First-principles data

Within PBEsol, a (001)-oriented surface of Zr<sub>2</sub>In (C2/m) (6.9-Å-thick slab) is found to have a surface energy of 1.51 J/m2.
Within r2SCAN, phosphorus substituting for oxygen (next to 4 Y) in Y<sub>6</sub>MoO<sub>12</sub> (R-3) (1 of 36 replaced) is found to have a substitution energy of 7.86 eV.
Within SOGGA, neutral hydrogen in an interstitial position in NbWMo<sub>2</sub>C<sub>2</sub> (P2<sub>1</sub>) (24-atom host supercell) is found to have an electronic density of states near the Fermi level (within about 0.4 eV) of 0.483 states/eV per atom.
CoPd2Ni5 (C2/m) was studied in PBEsol, where its mean atomic volume equals 11.7 A^3/atom.
Within HSE12s, a (11-20)-oriented surface of MgLaNi<sub>2</sub>Ga<sub>2</sub> (P-3m1) (4.2-Å-thick slab) is found to have a work function φ of 3.67 eV.
Within PBEsol, a (001)-oriented surface of arsenopyrite-type rhodium diantimonide (12.0-Å-thick slab) is found to have a work function φ of 4.55 eV.
Within r²SCAN+D3(BJ)-ATM, V substituting for Ta in Mg3TaPd4 (P4/mmm) (1 in 4) is found to have an electronic density of states near the Fermi level (within about 0.4 eV) of 0.414 states/eV per atom, a spin polarization ratio near the Fermi energy of 1.45 %, a total spin moment m<sub>s</sub> of the cell of 2.674 μ_B and a max. atomic spin moment m<sub>s</sub> of 2.167 μ_B.
Within r2SCAN, a (110)-oriented surface of Mg<sub>4</sub>In<sub>2</sub>N (I4<sub>1</sub>/amd) (7.7-Å-thick slab) is found to have a work function φ of 3.66 eV.
Within PET-OMat-S (machine-learned potential), a (110)-oriented surface of NiCuZnAl (F-43m) (8.2-Å-thick slab) is found to have a surface energy of 1.31 J/m2.
The (001) surface of Zr2MoSi6 (C222) (13.4 Å film) was studied in PBEsol, where its work function φ equals 3.44 eV.
Within HSE06, MgBeSe2 (Cm) (remark: doubtful) is found to have an average electron effective mass of 0.42 mₑ.
Within r2SCAN, gallium substituting for aluminum in Mn<sub>3</sub>Co<sub>4</sub>Al (I4/mmm) (1 of 4 replaced) is found to have a substitution energy of 0.57 eV.
Within r2SCAN, a (100)-oriented surface of CsRbOsO<sub>4</sub> (I-4) (13.2-Å-thick slab) is found to have an ionization energy of 4.64 eV.
Cobalt substituting for platinum (site 2 of 4) in TiPt<sub>4</sub>Ni<sub>3</sub>Si<sub>8</sub> (Pm) (1 of 8 replaced) was studied in PBEsol, where its electronic density of states near the Fermi level (within about 0.4 eV) equals 0.416 states/eV per atom.
Within rMS-RPBEl, a sheet of TiSTe (P2/m) (2 layers) is found to have an electronic density of states near the Fermi level (within about 0.2 eV) of 0.251 states/eV per atom.
Within PET-OMat-S (machine-learned potential), Sc<sub>3</sub>Rh (Pnma) (remark: without LO-TO splitting) is found to have a maximum zone-center phonon frequency (no LO-TO splitting) of 253 cm^-1.
A (100)-oriented surface of CaPtZnAl<sub>2</sub> (I4mm) (6.2-Å-thick slab) was studied in PBEsol, where its calculated electronic band gap equals 0.00 eV.
O substituting for B in LuFe4B (P6/mmm) (1 in 6) was studied in HSE06, where its total spin moment m<sub>s</sub> of the cell equals 56.3 μ_B and its max. atomic spin moment m<sub>s</sub> equals 2.935 μ_B.
Platinum substituting for palladium (8-fold site) in Pd<sub>4</sub>CuIn<sub>3</sub> (P4/mmm) (1 of 16 replaced) was studied in r2SCAN, where its lattice parameter a equals 3.230 Å, its cell length c equals 12.60 Å, its mean dopant–neighbour distance over the 8 closest atoms equals 2.833 Å and its relative variation of the volume per atom equals 0.099 %.
Within PBEsol, silver substituting for palladium (next to 2 Fe, 2 Mn, 6 Ni and 2 Pd) in MnFePd<sub>2</sub>Ni<sub>4</sub> (Pmm2) (1 of 8 replaced) is found to have an electronic density of states near the Fermi level (within about 0.4 eV) of 0.872 states/eV per atom, a spin polarization ratio near the Fermi energy of -25.58 %, a total spin moment m<sub>s</sub> of the cell of 37.9 μ_B and a max. atomic spin moment m<sub>s</sub> of 3.390 μ_B.
Within PBEsol, Co substituting for Cu in Cu2ZnSnS4 (I-42m) (1 in 8) is found to have a substitution energy of 0.84 eV.
Pt<sub>4</sub>S<sub>4</sub>Se<sub>3</sub>Te (P3m1) was studied in optB88-vdW, where its electronic density of states near the Fermi level (within about 0.4 eV) equals 0.190 states/eV per atom.
The (110) surface of MgCdTe2 (Pmn21) (11.9 Å film) was studied in HSE06, where its surface energy equals 0.26 J/m2.
Antimony substituting for titanium (site 2 of 2) in barium titanium oxide (C222<sub>1</sub>) (1 of 6 replaced) was studied in r²SCAN+D3(BJ), where its calculated largest eigenvalue gap in the neighborhood of the Fermi level equals 2.605 eV and its calculated energy of the lowest unoccupied state relative to the highest occupied state equals 0.000 eV. Experimentally, undoped BaTiO3 (tetragonal, P4mm) has a band gap of 3.2 eV.